Simulation summary

r2SCAN run on ScAl (space group Pm-3m), suspended (111)-oriented film, 0.68 nm in thickness,, 7 atomic layers, Al-terminated on both sides, T = 300 K, transport along [10-1], projected onto atomic spheres finished: relative contribution of atomic layer 1 from the top (aluminum) to the ballistic conductance = 5.3 %, relative contribution of atomic layer 2 from the top (scandium) to the ballistic conductance = 30.7 %, relative contribution of atomic layer 3 from the top (aluminum) to the ballistic conductance = 2.0 %, relative contribution of atomic layer 4 from the top (scandium) to the ballistic conductance = 23.8 %, relative contribution of atomic layer 5 from the top (aluminum) to the ballistic conductance = 2.0 %, relative contribution of atomic layer 6 from the top (scandium) to the ballistic conductance = 30.8 %
r2SCAN run on molybdenum phosphide (space group P-6m2), suspended (11-20)-oriented film, 1.13 nm in thickness,, 7-atomic-layer slab, ordered F adsorption on the top side at 5.6 × 10¹⁴ atoms/cm², conduction along [0001] at 300 K, site-projected within atomic spheres (remark: magnetic here, unlike the bulk, perhaps spuriously; functionals differ widely on its moments) finished: fraction of the ballistic conductance carried by the adsorbed F atoms = 2.4 %, proportion of the total ballistic conductance G_bal on the Mo and P atoms of plane 1 from the top = 27.7 %, proportion of the total ballistic conductance G_bal on the Mo and P atoms of plane 2 from the top = 11.6 %, proportion of the total ballistic conductance G_bal on the Mo and P atoms of plane 3 from the top = 11.8 %, proportion of the total ballistic conductance G_bal on the Mo and P atoms of plane 4 from the top = 12.3 %, proportion of the total ballistic conductance G_bal on the Mo and P atoms of plane 5 from the top = 9.6 %
r2SCAN run on copper dialuminide (space group I4/mcm), suspended (101)-oriented film, 1.12 nm in thickness,, 18 atomic planes, both surfaces ending in Al 0.34 Å above the adjacent Cu plane as cut, ordered N overlayer adsorbed on the upper surface at 4.3 atoms nm⁻², current in the [1-1-1] direction at 300 K, from atomic-sphere projections (remark: partly reconstructed from the ideal cut) finished: relative contribution of atomic layer 12 from the top (aluminum) to the ballistic conductance = 3.5 %, relative contribution of atomic layer 13 from the top (aluminum) to the ballistic conductance = 3.4 %, relative contribution of atomic layer 14 from the top (copper) to the ballistic conductance = 9.2 %, relative contribution of atomic layer 15 from the top (aluminum) to the ballistic conductance = 3.4 %, relative contribution of atomic layer 16 from the top (aluminum) to the ballistic conductance = 3.0 %, relative contribution of atomic layer 17 from the top (copper) to the ballistic conductance = 8.4 %
r2SCAN run on tantalum phosphide (space group I4_1md), suspended (112)-oriented film, 3.04 nm in thickness,, thickness: 28 atomic layers, faces: nonequivalent, top termination: Ta, T: 300 K, current direction: [1-10], projection: atomic spheres (remark: magnetic here, unlike the bulk, perhaps spuriously; functionals differ widely on its moments) finished: relative contribution of atomic layer 1 from the top (tantalum) to the ballistic conductance = 21.7 %, relative contribution of atomic layer 2 from the top (phosphorus) to the ballistic conductance = 1.4 %, relative contribution of atomic layer 3 from the top (tantalum) to the ballistic conductance = 8.3 %, relative contribution of atomic layer 4 from the top (phosphorus) to the ballistic conductance = 0.7 %, relative contribution of atomic layer 5 from the top (tantalum) to the ballistic conductance = 5.9 %, relative contribution of atomic layer 6 from the top (phosphorus) to the ballistic conductance = 0.5 %
r2SCAN run on Al2Sc (space group Fd-3m), suspended (100)-oriented film, 1.83 nm in thickness,, 19 atomic planes, Al termination top and bottom, 300 K, I ∥ the less conductive in-plane <110> axis, sphere-projected finished: relative contribution of atomic layer 1 from the top (aluminum) to the ballistic conductance = 3.5 %, relative contribution of atomic layer 2 from the top (scandium) to the ballistic conductance = 13.0 %, relative contribution of atomic layer 3 from the top (aluminum) to the ballistic conductance = 1.9 %, relative contribution of atomic layer 4 from the top (scandium) to the ballistic conductance = 10.3 %, relative contribution of atomic layer 5 from the top (aluminum) to the ballistic conductance = 2.0 %, relative contribution of atomic layer 6 from the top (scandium) to the ballistic conductance = 9.5 %
r2SCAN run on ditantalum silicide (space group I4/mcm), suspended (101)-oriented film, 1.76 nm in thickness,, 27-atomic-layer slab, Ta-terminated on both sides, unrelaxed spacing of 0.34 Å to the subsurface Si layer, T = 300 K, transport along [1-1-1], projected onto atomic spheres finished: relative contribution of atomic layer 13 from the top (tantalum) to the ballistic conductance = 5.4 %, relative contribution of atomic layer 14 from the top (silicon) to the ballistic conductance = 0.2 %, relative contribution of atomic layer 15 from the top (tantalum) to the ballistic conductance = 4.0 %, relative contribution of atomic layer 16 from the top (tantalum) to the ballistic conductance = 3.6 %, relative contribution of atomic layer 17 from the top (silicon) to the ballistic conductance = 0.2 %, relative contribution of atomic layer 18 from the top (tantalum) to the ballistic conductance = 5.3 %
r2SCAN run on titanium aluminide (space group P4/mmm), suspended (110)-oriented film, 1.27 nm in thickness,, symmetric Al-terminated film of 9 layers, indices in the four-atom cell, 300 K, I along [1-10], by projection onto atom-centred spheres (remark: a lower magnetic state may have been missed) finished: relative contribution of atomic layer 1 from the top (aluminum) to the ballistic conductance = 1.8 %, relative contribution of atomic layer 2 from the top (titanium) to the ballistic conductance = 21.6 %, relative contribution of atomic layer 3 from the top (aluminum) to the ballistic conductance = 1.0 %, relative contribution of atomic layer 4 from the top (titanium) to the ballistic conductance = 24.9 %, relative contribution of atomic layer 5 from the top (aluminum) to the ballistic conductance = 1.2 %
r2SCAN run on Cu2Al3 (space group P-3m1), suspended (0001)-oriented film, 2.99 nm in thickness,, 30-atomic-layer slab, Al-terminated on both sides, unrelaxed spacing of 0.95 Å to the subsurface Cu layer, T = 300 K, transport along [11-20], projected onto atomic spheres (remark: magnetic here, unlike the bulk, perhaps spuriously; another spin state competes) finished: relative contribution of atomic layer 13 from the top (aluminum) to the ballistic conductance = 1.7 %, relative contribution of atomic layer 14 from the top (copper) to the ballistic conductance = 4.7 %, relative contribution of atomic layer 15 from the top (aluminum) to the ballistic conductance = 1.8 %
r2SCAN run on titanium disilicide (space group Fddd), suspended (111)-oriented film, 1.24 nm in thickness,, cell setting a shortest and c longest, 20 layers thick, Si termination top and bottom with the cut 0.28 Å above the next Si layer, ordered adsorbed Cl at 4.4 nm⁻² on the top side only, 300 K, current flowing along [1-10], decomposed by projecting onto atomic spheres finished: relative contribution of atomic layer 12 from the top (silicon) to the ballistic conductance = 1.3 %, relative contribution of atomic layer 13 from the top (silicon) to the ballistic conductance = 1.1 %, relative contribution of atomic layer 14 from the top (silicon) to the ballistic conductance = 1.1 %, relative contribution of atomic layer 15 from the top (silicon) to the ballistic conductance = 1.2 %, relative contribution of atomic layer 16 from the top (titanium) to the ballistic conductance = 13.8 %, relative contribution of atomic layer 17 from the top (titanium) to the ballistic conductance = 14.8 %
r2SCAN run on ruthenium aluminide (space group Pm-3m), suspended (110)-oriented film, 4.01 nm in thickness,, 19-layer slab at 300 K, current in the [001] direction, from site projections within atomic spheres (remark: a slightly lower magnetic state may exist) finished: proportion of the total ballistic conductance G_bal on the Al and Ru atoms of plane 1 from the top = 6.3 %, proportion of the total ballistic conductance G_bal on the Al and Ru atoms of plane 2 from the top = 5.0 %, proportion of the total ballistic conductance G_bal on the Al and Ru atoms of plane 3 from the top = 4.7 %, proportion of the total ballistic conductance G_bal on the Al and Ru atoms of plane 4 from the top = 5.1 %, proportion of the total ballistic conductance G_bal on the Al and Ru atoms of plane 5 from the top = 5.2 %, proportion of the total ballistic conductance G_bal on the Al and Ru atoms of plane 6 from the top = 5.3 %
r2SCAN run on iridium monosilicide (space group Pnma), suspended (101)-oriented film, 0.83 nm in thickness,, 12-atomic-layer slab, Ir-terminated on both sides, unrelaxed spacing of 0.21 Å to the subsurface Si layer, T = 300 K, transport along [010], projected onto atomic spheres (remark: magnetic here, unlike the bulk, perhaps spuriously; functionals differ widely on its moments) finished: relative contribution of atomic layer 7 from the top (iridium) to the ballistic conductance = 25.9 %, relative contribution of atomic layer 8 from the top (silicon) to the ballistic conductance = 1.4 %, relative contribution of atomic layer 9 from the top (silicon) to the ballistic conductance = 1.0 %, relative contribution of atomic layer 10 from the top (silicon) to the ballistic conductance = 1.8 %, relative contribution of atomic layer 11 from the top (silicon) to the ballistic conductance = 2.1 %, relative contribution of atomic layer 12 from the top (iridium) to the ballistic conductance = 17.8 %
r2SCAN run on molybdenum (space group Im-3m), suspended (111)-oriented film, 1.18 nm in thickness,, 13-atomic-layer slab, ordered F adsorption on the top side at 5.8 × 10¹⁴ atoms/cm², conduction along [10-1] at 300 K, site-projected within atomic spheres finished: proportion of the total ballistic conductance G_bal in atomic plane 12, counting from the top = 5.6 %, proportion of the total ballistic conductance G_bal in atomic plane 13, counting from the top = 12.6 %